Ba₂ZnSbN [P2₁/m, no. 11] | r²SCAN+rVV10 | 5p orbital population per Sb atom (occupied states): 4.7 | centroid of the occupied Sb 5p PDOS (E_VBM = 0): -1.83 eV | 2p orbital population per N atom (occupied states): 4.7 | centroid of the occupied N 2p PDOS (E_VBM = 0): -1.65 eV
NbCrCo [Amm2, no. 38] | DFT (r2SCAN) | 4d orbital population per Nb atom (occupied states): 4.3 | DOS-weighted average of E − E_F over occupied Nb 4d states: -2.36 eV | 3d orbital population per Cr atom (occupied states): 5.2 | DOS-weighted average of E − E_F over occupied Cr 3d states: -2.05 eV | 3d orbital population per Co atom (occupied states): 7.7 | DOS-weighted average of E − E_F over occupied Co 3d states: -2.59 eV
LiTlPo [P4/nmm, no. 129] | r²SCAN+rVV10 | 6s orbital population per Tl atom (occupied states): 1.9 | centroid of the occupied Tl 6s PDOS (E_VBM = 0): -5.11 eV | 6p orbital population per Tl atom (occupied states): 1.2 | centroid of the occupied Tl 6p PDOS (E_VBM = 0): -2.79 eV | 6p orbital population per Po atom (occupied states): 4.7 | centroid of the occupied Po 6p PDOS (E_VBM = 0): -1.68 eV
CuNb(PO₄)₂ [P2₁/m, no. 11] | DFT (r2SCAN) | 3d orbital population per Cu atom (occupied states): 9.6 | centroid of the occupied Cu 3d PDOS (E_VBM = 0): -0.90 eV | 4d orbital population per Nb atom (occupied states): 2.6 | centroid of the occupied Nb 4d PDOS (E_VBM = 0): -7.15 eV | 3p orbital population per P atom (occupied states): 1.0 | centroid of the occupied P 3p PDOS (E_VBM = 0): -8.30 eV
Cd₃AsI₃ [Pm, no. 6] | r²SCAN+rVV10 | 5p orbital population per I atom (occupied states): 5.6 | centroid of the occupied I 5p PDOS (E_VBM = 0): -2.44 eV
LiInTeSe [Cc] | r²SCAN+rVV10 | 5s orbital population per In atom (occupied states): 1.1 | centroid of the occupied In 5s PDOS (E_VBM = 0): -5.63 eV | 5p orbital population per In atom (occupied states): 1.6 | 5s orbital population per Te atom (occupied states): 1.7 | centroid of the occupied Te 5s PDOS (E_VBM = 0): -10.27 eV | 5p orbital population per Te atom (occupied states): 4.6
C₂H₈N₄O₆Zn [P-1, no. 2] | r²SCAN+rVV10 | 3d orbital population per Zn atom (occupied states): 10 | centroid of the occupied Zn 3d PDOS (E_VBM = 0): -3.37 eV | 2p orbital population per C atom (occupied states): 2.2 | centroid of the occupied C 2p PDOS (E_VBM = 0): -5.80 eV | 2p orbital population per O atom (occupied states): 5.0 | centroid of the occupied O 2p PDOS (E_VBM = 0): -3.29 eV
A-site-ordered perovskite EuCu₃Fe₄O₁₂ | r²SCAN+U | 3d orbital population per Fe atom (occupied states): 5.6 | centroid of the occupied Fe 3d PDOS (E_VBM = 0): -5.55 eV | 2p orbital population per O atom (occupied states): 5.0 | centroid of the occupied O 2p PDOS (E_VBM = 0): -2.99 eV
Hf2FeRh [P4/mmm] | DFT (r2SCAN) | 5d orbital population per Hf atom (occupied states): 3.0 | DOS-weighted average of E − E_F over occupied Hf 5d states: -2.76 eV | 3d orbital population per Fe atom (occupied states): 6.9 | DOS-weighted average of E − E_F over occupied Fe 3d states: -1.71 eV | 4d orbital population per Rh atom (occupied states): 8.2 | DOS-weighted average of E − E_F over occupied Rh 4d states: -3.52 eV
CaPdAgGe2 [I-4m2] | DFT (r2SCAN) | 4d orbital population per Pd atom (occupied states): 9.4 | DOS-weighted average of E − E_F over occupied Pd 4d states: -3.21 eV | 4d orbital population per Ag atom (occupied states): 9.7 | DOS-weighted average of E − E_F over occupied Ag 4d states: -5.47 eV | 4s orbital population per Ge atom (occupied states): 1.5 | DOS-weighted average of E − E_F over occupied Ge 4s states: -8.90 eV
Zr4SiSb7 [Pm] | DFT (r2SCAN) | 4d orbital population per Zr atom (occupied states): 3.2 | DOS-weighted average of E − E_F over occupied Zr 4d states: -2.36 eV | 3p orbital population per Si atom (occupied states): 2.8 | DOS-weighted average of E − E_F over occupied Si 3p states: -3.28 eV | 5s orbital population per Sb atom (occupied states): 1.6 | DOS-weighted average of E − E_F over occupied Sb 5s states: -9.62 eV
Sc₄GaTe₃ [P2/c, no. 13] | DFT (r2SCAN) | 3d orbital population per Sc atom (occupied states): 1.8 | DOS-weighted average of E − E_F over occupied Sc 3d states: -2.45 eV | 4s orbital population per Ga atom (occupied states): 1.3 | DOS-weighted average of E − E_F over occupied Ga 4s states: -6.33 eV | 4p orbital population per Ga atom (occupied states): 2.8 | DOS-weighted average of E − E_F over occupied Ga 4p states: -1.53 eV
La₈Co₃Pd₂ [C2/m, no. 12] | DFT (r2SCAN) | 4d orbital population per Pd atom (occupied states): 9.2 | DOS-weighted average of E − E_F over occupied Pd 4d states: -3.66 eV
Ba₄N₂IBr [R-3m, no. 166] | r²SCAN+rVV10 | 4p orbital population per Br atom (occupied states): 5.7 | centroid of the occupied Br 4p PDOS (E_VBM = 0): -4.22 eV
VBrCl₂ [P-1, no. 2] | r²SCAN+U+rVV10 | 3d orbital population per V atom (occupied states): 3.4 | centroid of the occupied V 3d PDOS (E_VBM = 0): -1.85 eV | 4p orbital population per Br atom (occupied states): 5.3 | centroid of the occupied Br 4p PDOS (E_VBM = 0): -1.86 eV | 3p orbital population per Cl atom (occupied states): 5.4 | centroid of the occupied Cl 3p PDOS (E_VBM = 0): -2.68 eV
LaGa3(BO3)4 [R32] | DFT (r2SCAN) | 4p orbital population per Ga atom (occupied states): 0.8 | centroid of the occupied Ga 4p PDOS (E_VBM = 0): -4.53 eV | 2p orbital population per B atom (occupied states): 1.0 | centroid of the occupied B 2p PDOS (E_VBM = 0): -4.52 eV | 2p orbital population per O atom (occupied states): 4.9 | centroid of the occupied O 2p PDOS (E_VBM = 0): -2.90 eV